First-principles data

According to AM05, Al$_6$N$_5$P (P3m1) (remark: doubtful: it includes the strain energy of another functional's geometry) has a formation energy of -1.18 eV/atom. At the GGA-PBEsol level, HfZr2N3 (P-6m2) (+1% biaxial strain in the (0001) plane) shows a strain normal to the (0001) plane of -0.437 %. At the LDA level, Mn2Fe2Ni (Fmm2) shows a net magnetic moment of 1.27 μB/atom. According to PET-OMat-S (machine-learned potential), Nb$_5$Se$_4$ (I4/m) has a volume of 19.2 Å³/atom. According to optB88-vdW, ordered Ta$_{0.5}$Nb$_{0.5}$N (P$\bar{6}$) (remark: doubtful) has a density of states within about 0.4 eV of the Fermi level of 0.132 states/eV per atom. According to MACE-MPA-0 (machine-learned potential), ordered ZnSe$_{0.5}$Te$_{0.5}$ (P3m1) has a bulk modulus of 49 GPa. According to PET-OMat-S (machine-learned potential), TaVO$_4$ (P$\bar{4}$2$_1$m) (remark: without LO-TO splitting) has a highest zone-center phonon frequency of 817 cm-1. According to GGA-PBEsol, ordered Zr$_{0.75}$Hf$_{0.25}$O$_2$ (C2/c) (remark: doubtful) has a hole mass (harmonic mean over directions) of 1.676 m_e. According to GGA-PBE, InAlAsSb (Pmm2) has a shear modulus (Hill average) of 26.42 GPa and a Young's modulus (Hill average) of 66.99 GPa. According to SevenNet-0+D3(BJ) (machine-learned potential), Hg$_3$PO$_4$Br (P2$_1$3) has a bulk modulus of 36 GPa. At the PBE+D3(BJ) level, WTaSe3Te (P3m1) shows a volume of 21.6 Å³/atom. At the GGA-PBE level, Hf2Mo3N5 (I4/mmm) (remark: doubtful) shows a density of states within about 0.2 eV of the Fermi level of 0.508 states/eV per atom. At the GGA-PBE level, Al$_3$BAs$_4$ (P$\bar{4}$3m) shows a lowest optical phonon at the zone centre (negative if imaginary) of 104.4 cm⁻¹. At the LDA level, sulvanite Cu$_3$NbS$_4$ (P$\bar{4}$3m) (+1% uniaxial strain along [001]) shows a hole mass (harmonic mean over directions) of 0.729 m_e, an energy relative to the unstrained cell of 0.639 meV/atom and a uniaxial stress, positive in tension of 1.036 GPa. According to r²SCAN+D3(BJ), AgCuIn4 (I422) (+3% uniaxial strain along [001], other dimensions held) has a density of states within about 0.2 eV of the Fermi level of 0.382 states/eV per atom and a uniaxial stress, positive in tension of 2.167 GPa. According to SCAN, Co$_3$NiSi$_8$ (Pmmm) has a density of states within about 0.4 eV of the Fermi level of 0.257 states/eV per atom. At the LDA level, HfVTiO$_6$ (P3m1) (at 5 GPa) shows a net magnetic moment of 0.11 μB/atom. At the HSE level, Cs2AgSbCl6 (I4/mmm) shows a calculated band gap of 2.06 eV. At the LDA level, Ru2CoRh (Pmm2) (remark: not the ground state; doubtful: it includes the strain energy of another functional's geometry) shows a formation energy of 0.08 eV/atom. At the GGA-PBE level, rhombohedral BaTiO$_3$ (+1.6% biaxial strain in the (0001) plane) shows an energy relative to the unstrained cell of 5.350 meV/atom and a mean in-plane stress, positive in tension of 4.003 GPa. According to PET-MAD-S 1.6 (machine-learned potential), ordered Ge$_{0.5}$Si$_{0.5}$O$_2$ (I$\bar{4}$) (+2.25% biaxial strain in the (001) plane) has an energy relative to the unstrained cell of 1.971 meV/atom and a mean in-plane stress, positive in tension of 0.963 GPa. At the PET-OMAD-S (machine-learned potential) level, GaAl$_2$PAs$_2$ (I$\bar{4}$m2) (+1% biaxial strain in the (001) plane) shows a volume of 22.2 Å³/atom. At the r²SCAN level, Tl2CdSe2O6 (R-3m) (on the lattice of K2CdSe2O6) shows a mean distance to the nearest neighbour of 1.959 Å and a mean distance from the Tl site to its 9 nearest neighbours of 2.989 Å. At the GGA-PBEsol level, CdSiN$_2$ (P3m1) (remark: doubtful) shows a shear modulus (Hill average) of 65.12 GPa, a Young's modulus (Hill average) of 170.9 GPa, an elastic constant C11 of 222.9 GPa, an elastic constant C12 of 101.3 GPa, an elastic constant C13 of 90.74 GPa and an elastic constant C33 of 389.2 GPa. According to r²SCAN, C14 ZrMn$_2$ (+1.5% uniaxial strain along [11-20]) (remark: doubtful) has a calculated band gap of 0.00 eV. At the GGA-PBE level, HfSiC$_2$ (P3m1) (-1.5% biaxial strain in the (0001) plane) shows a hole mass (harmonic mean over directions) of 1.422 m_e and a mean in-plane stress, positive in tension of -5.377 GPa. According to LDA, TaTi$_2$SnSe$_8$ (P2/m) (+1.12% shear strain between [100] and [010]) has a density of states within about 0.4 eV of the Fermi level of 0.386 states/eV per atom. At the GFN1-xTB (tight binding) level, Si$_3$CGe$_2$ (P3m1) (+0.75% biaxial strain in the (0001) plane) shows a volume of 19.1 Å³/atom. According to HSE06@PBE, HgZnSn$_2$O$_6$ (R3) (-1.2% biaxial strain in the (0001) plane) has a calculated band gap of 2.08 eV. At the PET-OMAD-S (machine-learned potential) level, GeSc$_2$Se$_2$Te$_2$ (I$\bar{4}$m2) shows a volume of 25.6 Å³/atom. According to PET-OMat-S (machine-learned potential), Ga4AlSb5 (I-4) has an elastic constant C44 of 37.90 GPa, a Poisson's ratio (Hill average) of 0.235, a Vickers hardness (empirical estimate) of 4.540 GPa, a longitudinal speed of sound in a polycrystal of 4.145 km/s, a transverse speed of sound in a polycrystal of 2.440 km/s and an elastic Debye temperature of 258.9 K. At the SevenNet-0 (machine-learned potential) level, Pb$_2$TiNbO$_6$ (P4/mmm) (remark: without LO-TO splitting) shows a highest zone-center phonon frequency of 592 cm-1.